Computed values

Calculations on Cd₂ZnCuGe₂O₈ (No. 6) with DFT (PBEsol) (remark: doubtful: the cell and its end members may not have kept one structure) yield a mixing enthalpy with respect to Pmc21 CdZnGeO₄ and Pmc21 CdCuGeO₄ of 3.008 meV atom⁻¹.